First-principles data

[PBE0-D3(BJ)/SMD//B3LYP-D4 with no outer waters] aqueous conversion of [Ni(C6H4O2)(H2O)4] (octahedral, triplet, ligand bound by 2 phenolic O) to [Ni(C6H5O2)(OH)(H2O)4] (octahedral, triplet, ligand bound by 1 phenolic O, protonated at phenolic O), balanced by liquid water; ligand, in any protonation state: catecholate (remark: not checked against measurements; a structure keeps a stray imaginary mode): standard Gibbs energy change (ΔG°, 25 °C) = 29.4 kJ/mol
[ωB97M-V/SMD//B3LYP-D4] hydrolysis of the Sn–O bond in the SnO2 cluster model Sn(OH)2F-OSn(OH)3 by H2O in aqueous solution, 3 extra explicit H2O, pure water, hydrolysis reaction (remark: this method missed its lab check; includes the metal's uptake of water; the metal may hold too few waters; forms with a further bridge, which can be much lower, were left out): ΔE_elec of the reactant complex vs. separated reactants = -179.0 kJ/mol, ΔE‡ for Sn–O cleavage relative to separated reactants = -133.4 kJ/mol, relative electronic energy of the product complex (separated reactants set to zero) = -145.8 kJ/mol
[harmonic transition-state theory on r2SCAN+rVV10//rev-vdW-DF2] the reaction Ti(N(CH3)2)2(CH3)Cl* + H* → Ti(N(CH3)2)2Cl* + CH4* on Al-terminated γ-TiAl(110) (remark: the same calculation in rev-vdW-DF2 missed its lab check on barriers; the slab's lower magnetic state isn't used): common logarithm of the rate constant of the forward reaction in s⁻¹ per site, at 200 °C and unit coverages = -1.0, common logarithm of the rate constant of the forward reaction in s⁻¹ per site, at 300 °C and unit coverages = 1.6, common logarithm of the rate constant of the forward reaction in s⁻¹ per site, at 400 °C and unit coverages = 3.4, log10 of the backward rate constant in site⁻¹ s⁻¹ at 300 °C and unit coverages = -3.1
[transition-state theory with Eckart tunneling on PBE0-D3(BJ)//ωB97X-D3(BJ)] the gas-phase protolysis MoCp(CO)2(NO) + CH3OH → Mo(CH3O)(CO)2(NO) + CpH (remark: the same calculation in ωB97M-V missed its lab check on rates): log10(k∞/cm³ molecule⁻¹ s⁻¹) at 100 °C = -31.1, log10(k∞/cm³ molecule⁻¹ s⁻¹) at 200 °C = -27.6, log10(k∞/cm³ molecule⁻¹ s⁻¹) at 300 °C = -25.3, log10(k∞/cm³ molecule⁻¹ s⁻¹) at 400 °C = -23.7
[ωB97X-D3(BJ)] gaseous TeMe⁺, triplet, cation of: methyltellurium: Hirshfeld charge of the tellurium atom = 0.81 e, Hirshfeld charge of the methyl ligand = 0.19 e, unpaired spin population on tellurium from Hirshfeld analysis = 1.88, Hirshfeld spin on the Me ligand = 0.12
[ωB97X-D3(BJ)] TS of MoCl5(g) + Si(OH)2(OSiH3)2(g) → Mo(OSi(OH)(OSiH3)2)Cl4(g) + HCl(g), doublet path; second reactant: a molecular model of a geminal silanol; surface modeled: silica: breaking molybdenum–chlorine bond distance = 2.60 Å, Mayer bond order of the scissile molybdenum–chlorine bond = 0.61, breaking hydrogen–oxygen bond distance = 1.28 Å, Mayer bond order of the scissile hydrogen–oxygen bond = 0.31, r(Mo–O) for the bond being formed = 1.95 Å, Mayer bond order (MBO) of the Mo–O bond being formed = 0.69
[transition-state theory on r2SCAN+rVV10] bare Cu(111), reaction [C6H6N]* + HfCp2Cl2 → Cl* + [C6H6N]Hf(C5H5)2Cl (HfCp2Cl2 = dichlorobis(cyclopentadienyl)hafnium) at a full inhibitor layer of aniline (bound by aniline → C6H6N* + ½ H2; 5.4 per nm²), 1.48 nm² cell, gas at 10 Pa (remark: not checked against measurements; a higher saddle may lie on the way; a surface atom is drawn up, over an unknown barrier; an inhibitor lifts off the surface, over an unknown barrier; an unconfirmed saddle; with estimated vibrations): log10 of the site-normalised net rate (s⁻¹) at 150 °C, parallel reactions not considered = -24.0, log10 of the site-normalised net rate (s⁻¹) at 250 °C, parallel reactions not considered = -19.7, log10 of the site-normalised net rate (s⁻¹) at 350 °C, parallel reactions not considered = -16.7
[HSE06 on r2SCAN geometries] non-crystalline In–Ga–Zn oxide with [In]:[Ga]:[Zn] = 2:1:2, Ga atom (bonded to 4 O; to 5 O without the defect; 2.36 Å from the defect) at an O vacancy (charge +2; the missing O was bonded to 2 In, 1 Ga and 1 Zn; nearest metals Zn at 2.0 Å, Ga at 2.4 Å, In at 2.4 Å, In at 2.4 Å and Zn at 3.2 Å) (remark: such values missed their lab check; a learned potential made the glass; includes a lasting rearrangement of the glass): C_Q (e²qQ/h) of ⁷¹Ga = 23.1 MHz
[PBEsol on r2SCAN geometries] TiN (titanium(III) nitride) [Fm-3m], vacancy-mediated cobalt diffusion, Ti-site substitutional–vacancy pair, vacancy also on the Ti site (remark: not checked against measurements; activation energies built on it missed their lab check): migration energy for three-dimensional diffusion = 3.12 eV, peak energy of the highest impurity–vacancy exchange step, measured from the most strongly bound impurity–vacancy pair = 1.35 eV
[scalar-relativistic CCSD(T)] isolated neutral Al–Cl atom pair, most stable electronic state found, E = 0 for the dissociated atoms (remark: not checked against measurements): interaction energy ΔE_int at 0.9 Å = 91.11 eV, interaction energy ΔE_int at 1 Å = 62.54 eV, interaction energy ΔE_int at 1.1 Å = 41.76 eV, interaction energy ΔE_int at 1.2 Å = 26.32 eV, interaction energy ΔE_int at 1.3 Å = 15.28 eV, interaction energy ΔE_int at 1.4 Å = 7.717 eV
[r2SCAN+rVV10//rev-vdW-DF2] the reaction Si(CH3)(OH)* → CH3* + SiOH* on Mo(110) (remark: not checked against measurements): energy of reaction with all species adsorbed separately = -0.53 eV
[r2SCAN] monoclinic hafnium(IV) oxide, silicon–nitrogen complex (Si(Hf)–N(i)), charge +2, C1 symmetry, local vibrational mode: the 3rd highest of 4, mainly a stretch of O-Si: mode kinetic energy fraction on O at 1.64 Å from the defect's Si = 0.64, fraction of the mode's kinetic energy localized on the defect's Si atom = 0.27, mode kinetic energy fraction on O at 1.68 Å from the defect's Si = 0.02
[r2SCAN+rVV10 on rev-vdW-DF2 geometries] adsorbate-free W(110) surface, ordered monolayer of the alcohol C12H26O (R-OH → RO* + ½ H2, R = dodecyl), 4.04 molecules/nm², 2 per cell (remark: not checked against measurements): per-molecule reaction energy ΔEr (from the uncoated surface and gaseous reactant, ΔEr < 0 favorable) = -2.59 eV, work function of the unfunctionalized surface = 5.01 eV
[RPBE + defect scattering theory] Al3V (vanadium trialuminide) [I4/mmm], vanadium on the aluminum site, Al sublattice 4d, Strukturbericht D0_22 (remark: not checked against measurements; only the initial slope, as a whole at.% may add far less; may not be converged with the cell's size; it's magnetic in only some functionals): direction-averaged residual resistivity per atomic percent in the dilute limit = 107 μΩ cm per at.%
[RPBE//rev-vdW-DF2] surface reaction ScCp2Cl(ads) + AlH2(ads) → ScCp2(ads) + AlH2Cl(ads) on Al/Sc-terminated Al3Sc(111): energy barrier measured from the isolated adsorbed reactants = 0.80 eV
[HSE06] beta-trisilicon tetranitride, germanium–vacancy complex (Ge(Si)–V(Si)), charge -1, spin 1/2, about C1 symmetry, nucleus: N with 3 Si at 1.74 to 1.75 Å, 2.6 Å from the atom with the most spin: ¹⁴N A-tensor eigenvalue of smallest magnitude = 6.08 MHz, ¹⁴N principal hyperfine coupling constant (middle by magnitude) = 6.16 MHz, ¹⁴N HFC tensor principal value of greatest magnitude = 21.7 MHz, core contribution to A_iso(¹⁴N) = -4.93 MHz
[HSE06] 4H-carborundum [P6_3mc], carbon-site gadolinium (Gd(C)), 2a site, CN = 4 (Si), d_avg = 1.89 Å (remark: a charge may not be stable; an unsure finite-size correction; the host's gap may be too narrow; not checked against measurements; 4f levels left out): ε(4+/5+) − Ev = 0.03 eV, Ec − ε(4+/5+) = 3.11 eV
[PBEsol] HfOsSi [P-62m] (remark: not checked against measurements; the lattice has imaginary phonons at 295 K in one or more functionals): areal ballistic conductance for transport normal to the (0001) plane = 0.825 ×10¹⁵ S/m², areal ballistic conductance for transport normal to the (10-10) plane = 0.271 ×10¹⁵ S/m², areal ballistic conductance for transport normal to the (11-20) plane = 0.268 ×10¹⁵ S/m², areal ballistic conductance for transport normal to the (10-11) plane = 0.724 ×10¹⁵ S/m², ballistic conductance per area, mean over all planes = 0.523 ×10¹⁵ S/m²
[r2SCAN + a Boltzmann size-effect model] Ta3AlC2 [P6_3/mmc], (10-10) single crystal, in-plane transport perpendicular to [-12-10], fully diffuse surface scattering (p = 0) (remark: not checked against measurements; its bulk resistivity comes from a calculation that missed its lab check): resistivity of a 5 nm wide square wire at 295 K = 218 μΩ cm, resistivity of a 10 nm wide square wire at 295 K = 128 μΩ cm, resistivity of a 20 nm wide square wire at 295 K = 81.4 μΩ cm
[B2GP-PLYP-D3(BJ)//ωB97X-D3(BJ)] gas-phase dissociative electron attachment e⁻ + GeCl3(OiPr) → GeCl2(OiPr)⁻ + Cl (remark: not checked against measurements): reaction threshold energy from thermochemistry at 0 K = 0.37 eV
[rev-vdW-DF2] reaction cyclo[CH2CH2CH2CH2CH2]* → cyclo[CH2CH2CH2CH2CH]* + H* on N-terminated ε-TaN(10-11): breaking C-H bond distance at the TS = 1.45 Å, magnitude of the imaginary frequency at the transition state in the rigid-slab approximation = 960 cm-1, transition-state net Bader charge of the adsorbate = -0.36 e, ΔE_ZPE‡ for the forward reaction = -0.14 eV
[HSE06 on r2SCAN geometries] non-crystalline In–Ga–Zn oxide with [In]:[Ga]:[Zn] = 2:1:1, In atom (bonded to 6 O; 3.90 Å from the defect) at an O vacancy holding one H (charge +1; as H on metal; the missing O was bonded to 1 In, 1 Ga and 1 Zn; nearest metals Ga at 1.8 Å, In at 2.3 Å, Zn at 2.6 Å, Ga at 3.3 Å and Zn at 3.5 Å) (remark: such values missed their lab check, which had only other elements; a learned potential made the glass): ¹¹⁵In quadrupolar coupling constant C_Q = 252 MHz
[harmonic transition-state theory on optB88-vdW//rev-vdW-DF2] reaction Rh(C2H4)2(Cp)* → Rh(cyclo[CCHCHCHCH])(C2H4)2* + H* on Si-terminated MnP-type RhSi(011) (axes b < a < c) (remark: the same calculation in rev-vdW-DF2 missed its lab check on barriers): log10 of the forward rate coefficient in s⁻¹ at 200 °C = 6.9, log10 of the forward rate coefficient in s⁻¹ at 300 °C = 7.9, log10 of the forward rate coefficient in s⁻¹ at 400 °C = 8.7, log10 of the backward rate constant in site⁻¹ s⁻¹ at 300 °C and unit coverages = -1.1, reactive sticking coefficient at 300 °C (log10) = -1.3
[transition-state theory on r2SCAN+rVV10] methylated amorphous SiO2 (a model of SiOCH), with 2.8 Si-CH3 and 1.4 OH per nm², CF3C2H4SH adsorbed, 1.45 nm² cell, gas at 10 Pa (remark: not checked against measurements; one patch of a glass that a learned potential made; the slab may have a lower form): log10 of the equilibrium fractional coverage by the intact molecule at 250 °C, ignoring reactions = -7.0
[rev-vdW-DF2//r2SCAN+rVV10] otherwise adsorbate-free Si(001)-(2×1), reaction SiH2Cl* → SiH2* + Cl* (decomposition of an adsorbed fragment; the group's Cl moves to a surface Si atom that is three or more bonds from its site, and its Si atom bonds to a surface Si atom that is two bonds from its site) at the two atoms of one dimer (Si-SiH2Cl and Ge-Cl), surface supercell of 2.36 nm² (remark: not checked against measurements; a state with two lone dangling bonds may have a lower, spin-polarized form): energy of reaction = -0.34 eV
[r2SCAN+rVV10//rev-vdW-DF2] the reaction Ir(CH3C(O)CC(CH3)O)(CO)2* → Ir(CO)2* + CH3C(O)CC(CH3)O* on Ir(211) (remark: this method puts whole depositions too far uphill): energy of reaction with all species adsorbed separately = -0.65 eV
[RPBE on rescaled r2SCAN geometries] MoP (molybdenum monophosphide) [P-6m2], free-standing (0001) slab, 1.75 nm thick,, 11 atomic layers, Mo-terminated on both sides, ordered F adlayer of 5.5 atoms/nm² on the top surface (remark: not checked against measurements): surface binding energy per adsorbed F atom with respect to ½ F2 (negative if favourable, not ZPE-corrected) = -3.74 eV
[LDA] polar Pca2₁ phase of HfO2 with 3.12 cat.% Al and F on 1.56% of anion sites, 0 GPa, one Hf31AlO63F quasirandom supercell, spatially uniform +P to −P switching, cross-plane oxygen motion through Pbcm (remark: not checked against measurements): energy barrier for polarization reversal = 155.9 meV per formula unit, energy of the polarization-reversed state with respect to the starting state, for a fixed dopant arrangement = 0.1 meV per formula unit, spontaneous polarization Ps (half the switched charge along c) = 68.9 μC/cm2
[ωB97M-V//ωB97X-D3(BJ)] gaseous Fe(iPr-amd), name: (N,N'-diisopropylacetamidinato)iron (remark: not checked against measurements; a ground state's spin is unsure): vertical ionization potential = 5.88 eV, adiabatic ionisation energy = 5.58 eV, vertical EA = 0.43 eV, AEA = 0.58 eV
[RPBE//r2SCAN+rVV10] non-crystalline ZrF4, reaction Zr(CH3)2* + 2 F* → Zr vacancy + ZrF2(CH3)2(g) at a top Zr atom (originally bonded to 6 F), cell area 1.39 nm² (remark: not checked against measurements; one site of one small amorphous model): energy cost of releasing the etch product from the surface into the gas phase = 1.30 eV
[DD-RSH-CAM] monoclinic As2Se3 [P21/c], Mo on As's site, on the 4e site with 3 Se neighbours at a mean 2.43 Å (remark: a lower state may be missing): 0–0 transition energy for electron capture starting from charge state +1 = 1.74 eV, structural relaxation energy after a defect of charge +1 captures an electron = 0.40 eV, average phonon energy for electron capture in charge state +1 = 22 meV, S (Huang–Rhys, lower bound) for e⁻ capture at q = +1 = 18.3, classical electron capture barrier for charge state +1 = 1.10 eV, luminescence band maximum for radiative capture of an electron by the defect with charge +1 = 1.33 eV
[r2SCAN-D4//PBE0-D3(BJ)] gas-phase reaction YCp3(AsH3) → YCp3 + AsH3 (remark: not checked against measurements): bond dissociation enthalpy at 298 K = 37.5 kJ/mol